Q: What does PBEsol on HSE06 geometries give for vanadium (V, which isn't a vacancy) on Si's site next to a vacancy of C in 4H-SiC (space group P63mc) (4H polytype, charge +2, spin 1/2, on the hexagonal site of C and the quasi-cubic site of Si, about Cs symmetry, nucleus: V with 3 C at 1.93 to 2.06 Å, part of the defect and with the most spin)?
A: The Voronoi atomic spin population ρ is 0.839 electrons.

Task: estimate the HSE06 result for the W$_\text{C}$ defect in cubic diamond (C) (charge +1, spin 1/2, about D2d symmetry, nucleus: C with 3 C at 1.50 to 1.52 Å and 1 W at 1.86 Å, 1.86 Å from the atom with the most spin, mean of 4 alike).
Answer: principal ¹³C hyperfine coupling constant of smallest magnitude -13.6 MHz, ¹³C hyperfine tensor eigenvalue with the second-largest absolute value -14.4 MHz, largest-magnitude principal value of the ¹³C hyperfine tensor -16.0 MHz and core-polarization contribution to the ¹³C isotropic hyperfine coupling constant 2.65 MHz

Q: What does r2SCAN on HSE06 geometries give for Li on Ga's site next to interstitial H in wurtzite GaN (space group P63mc) (charge 0, spin 1/2, about Cs symmetry, nucleus: Ga with 4 N at 1.92 to 1.94 Å, 1.94 Å from the atom with the most spin, mean of 2 alike)?
A: The ⁶⁹Ga quadrupolar coupling constant C$_{Q}$ is 11.4 MHz and the Voronoi atomic spin population ρ is -0.007 electrons.

Q: What does ωB97X-D3(BJ) give for the transition state for the gas-phase protolysis reaction WOF$_{4}$ + CH$_{3}$CH$_{2}$OH → WO(CH$_{3}$CH$_{2}$O)F$_{3}$ + HF (singlet PES)?
A: The magnitude of the imaginary wavenumber is 714 cm⁻¹ and the Hirshfeld partial charge summed over the first reactant's atoms is -0.16 e.

Task: estimate the r²SCAN result for an O atom (bonded to 2 In and 1 Ga; 3.78 Å from the defect) at an O vacancy (charge 0; the missing O was bonded to 3 In and 1 Ga; nearest metals In at 1.7 Å, In at 2.0 Å, Ga at 2.4 Å, In at 2.7 Å and In at 3.6 Å) in a-In-Ga-O (cation ratio In:Ga = 3:1) (remark: not checked against measurements; a learned potential made the glass; with the core hole its sign may differ).
Answer: O 1s binding energy shift in the initial-state approximation, relative to the O mean in the pristine film -0.11 eV and initial-state oxygen 1s core-electron binding energy minus that of the same atom without the defect 0.03 eV

Q: What does r2SCAN+rVV10 give for the 180° domain wall on the (11$\bar{2}$0) plane in wurtzite Al$_{0.083}$In$_{0.917}$N (armchair 180° wall, one random site decoration, 240 sites) (remark: not checked against measurements)?
A: The areal energy density of the domain wall is 269 mJ/m² and the mean domain-wall motion barrier (rigid planar wall, one step) is 222 mJ/m².

Task: estimate the HSE06 result for the Fe$_\text{Hf}$ defect in hafnon (HfSiO$_{4}$) (charge 0, spin 3, about C1 symmetry, nucleus: O with 1 Si at 1.63 Å, 1 Fe at 2.11 Å and 1 Hf at 2.26 Å, 2.11 Å from the atom with the most spin) (remark: the ground state is unsure).
Answer: ¹⁷O hyperfine coupling (A$_{xx}$ + A$_{yy}$ + A$_{zz}$)/3 -12.1 MHz, anisotropic ¹⁷O hyperfine coupling constant b (A∥ = a + 2b) -1.59 MHz, Voronoi atomic spin population ρ 0.084 electrons, s-projected spin magnetization within the atom's PAW sphere 0.009 electrons and p-orbital spin population in the atom's PAW sphere 0.068 electrons

Q: What does r²SCAN give for sigma-5 (310)[001] symmetric tilt grain boundary in fcc Au with N impurity (solute concentration at the boundary of 1 atom/0.54 nm²) (remark: only its sign was checked against measurements)?
A: The change in ideal work of separation per segregant atom, Rice-Wang thermodynamic model, segregant at its most favourable site on either fracture surface (negative if embrittling) is -0.65 eV and the ΔW$_{sep}$ (solute at its lowest-energy fracture-surface site) is -0.19 J/m2.